gaseous SrCl2, name: strontium dichloride
functional: ωB97M-V without VV10//ωB97X-D3(BJ)
remark: not checked against measurements
isotropic static electronic polarizability: 8.93 Å^3

gaseous RuCl(OH), name: chloro(hydroxo)ruthenium
functional: ωB97M-V without VV10//ωB97X-D3(BJ)
remark: not checked against measurements
isotropic static electronic polarizability: 8.26 Å^3

gaseous AlHBr2, name: dibromohydridoaluminium
functional: ωB97M-V without VV10//ωB97X-D3(BJ)
remark: not checked against measurements
isotropic static electronic polarizability: 10.2 Å^3

gaseous VCl3(SH), name: trichloro(sulfanyl)vanadium
functional: ωB97M-V without VV10//ωB97X-D3(BJ)
remark: not checked against measurements
isotropic static electronic polarizability: 15.5 Å^3

gaseous TiF3(NH2), name: amidotrifluorotitanium
functional: ωB97M-V without VV10//ωB97X-D3(BJ)
remark: not checked against measurements
isotropic static electronic polarizability: 6.47 Å^3

gaseous SiH2(NEt2), name: (diethylamido)dihydridosilicon
functional: ωB97M-V without VV10//ωB97X-D3(BJ)
remark: not checked against measurements
isotropic static electronic polarizability: 14.2 Å^3

gaseous LaCl2I, name: dichloroiodolanthanum
functional: ωB97M-V without VV10//ωB97X-D3(BJ)
remark: not checked against measurements
isotropic static electronic polarizability: 16.4 Å^3

gaseous GaBr2, name: gallium dibromide
functional: ωB97M-V without VV10//ωB97X-D3(BJ)
remark: not checked against measurements
isotropic static electronic polarizability: 11.7 Å^3

gaseous S(OMe)2, name: dimethoxosulfur
functional: ωB97M-V without VV10//ωB97X-D3(BJ)
remark: not checked against measurements
isotropic static electronic polarizability: 8.59 Å^3

gaseous AlF3(py), name: trifluoro(pyridine)aluminium
functional: ωB97M-V without VV10//ωB97X-D3(BJ)
remark: not checked against measurements
isotropic static electronic polarizability: 12.3 Å^3

gaseous TiH2Cl, name: chlorodihydridotitanium
functional: ωB97M-V without VV10//ωB97X-D3(BJ)
remark: not checked against measurements
isotropic static electronic polarizability: 8.60 Å^3

gaseous S(O)H, name: hydridooxosulfur
functional: ωB97M-V without VV10//ωB97X-D3(BJ)
remark: not checked against measurements
isotropic static electronic polarizability: 3.84 Å^3